DFT results

rhombohedral Ti4C3N (R-3m), (0001) in-plane biaxial strain of +1.5% by PBE -> DOS near EF (about ±0.2 eV) 0.201 states/eV per atom, strain energy 7.822 meV/atom, mean in-plane normal stress in the tension-positive convention 8.384 GPa
trigonal TaMoSSe3 (P3m1), biaxially strained by +1% in the (0001) plane, cell otherwise fixed by PBE+D3(BJ) -> DOS near EF (about ±0.2 eV) 0.443 states/eV per atom, strain energy 2.611 meV/atom, mean in-plane normal stress in the tension-positive convention 2.214 GPa
Al, under 6 GPa by PBEsol -> DOS near EF (about ±0.2 eV) 0.362 states/eV per atom, mean Fermi velocity ⟨vF⟩ 14.83 10⁵ m/s
AgGeAs (P42/mmc) by LDA (remark: doubtful) -> DOS near EF (about ±0.2 eV) 0.244 states/eV per atom
orthorhombic ordered TiSe0.5S0.5 (Pmm2), biaxially strained by +3.6% in the (010) plane, cell otherwise fixed by PBEsol (remark: doubtful) -> DOS near EF (about ±0.2 eV) 0.210 states/eV per atom
CoAl2 (P-3m1) by r²SCAN -> DOS near EF (about ±0.2 eV) 0.446 states/eV per atom, spin polarization around the Fermi energy -22.32 %, maximum spin magnetic moment on a single atom 0.999 μ_B
rhombohedral CuGaAsCl (R3m) by r2SCAN+rVV10 -> DOS near EF (about ±0.2 eV) 0.222 states/eV per atom
orthorhombic WTiSi2 (tungsten titanium silicide) (Pmc21), uniaxial strain ε = -2% along [001] by PBEsol -> DOS near EF (about ±0.2 eV) 0.677 states/eV per atom, strain energy 3.363 meV/atom, uniaxial stress (tension positive) -3.807 GPa
trigonal TaSiC2 (P3m1), under +1.5% shear between [11-20] and [1-100] by PBEsol -> DOS near EF (about ±0.2 eV) 0.482 states/eV per atom, mean Fermi velocity ⟨vF⟩ 3.354 10⁵ m/s, strain energy 1.138 meV/atom, shear stress τ 1.946 GPa
monoclinic TaMo5 intermetallic (P2/m) by LDA -> DOS near EF (about ±0.2 eV) 0.513 states/eV per atom
trigonal ordered CrSe0.5Te0.5 (P-3m1) by SCAN -> DOS near EF (about ±0.2 eV) 0.355 states/eV per atom, spin polarization around the Fermi energy 99.62 %, maximum spin magnetic moment on a single atom 3.949 μ_B
monoclinic IrRhPd2 intermetallic (C2/m), uniaxial strain ε = -2% along [001] by PBEsol -> DOS near EF (about ±0.2 eV) 1.449 states/eV per atom, mean Fermi velocity ⟨vF⟩ 3.432 10⁵ m/s, strain energy 5.844 meV/atom, uniaxial stress (tension positive) -6.690 GPa
Sn2TiTaO6 (Pmm2) by rSCAN -> DOS near EF (about ±0.2 eV) 0.281 states/eV per atom
trigonal HgCdOSe (P3m1), in the HgZnOSe lattice by PBE -> DOS near EF (about ±0.2 eV) 0.260 states/eV per atom, mean Fermi velocity ⟨vF⟩ 2.652 10⁵ m/s
trigonal Zr3Nb3C4 (zirconium niobium carbide) (P3m1) by PBEsol -> DOS near EF (about ±0.2 eV) 0.608 states/eV per atom
trigonal CuSn2Sb2 (copper tin antimonide) (P-3m1), under 2 GPa by PBE -> DOS near EF (about ±0.2 eV) 0.505 states/eV per atom